DFT results

According to HSE, AgYSiS₄ [P2₁/m] has an electronic dielectric constant of 5.22, a refractive index (RI) of 2.29, an optical birefringence of 0.147, a sub-bandgap reflectance of 0.153 and a high-frequency polarizability α_∞ of 22.1 Å³ per formula unit.
According to r2SCAN+SOC, holes in the valence band of Ba₄O₃ [P4̄3m] (remark: The undoped crystal's own electrons and holes change the coefficient by 10 μV/K or more up to 10¹⁸ per cm³ at 300 K, up to 10¹⁹ at 600 K and up to 10²⁰ at 900 K, and the second set's often at heavier doping and lower temperature too. Those values, of which some even have their sign reversed, hang on the gap, and on giving electrons and holes the same relaxation time. r2SCAN usually makes a gap too narrow. HSE06 gives these bands a gap of 0.46 eV) has a highest power factor normalised by the relaxation time at room temperature with a Seebeck coefficient of magnitude no less than 100 microvolts per K of 13 ×10¹⁰ W/(m K² s).